Computed values

| crystal | space group | system | functional | calculated band-gap energy [eV] | experiment |
|---|---|---|---|---|---|
| rhombohedral arsenic | - | ultrathin sheet, 1 layer thick | r2SCAN+rVV10 | 1.8 | bulk As (grey amorphous): band gap = 1.2 eV (300 K) |
| matlockite-type BaFI | P4/nmm | (100) surface, 9.2 Å film | HSE06@PBE | 4.6 | - |
| TiTaSi2 | R-3m | (11-20)-oriented surface, 7.2 Å thick layer | r²SCAN | 0.0 | - |
| ZrGeSi4N8 | P1 | - | HSE06@PBE | 3.7 | - |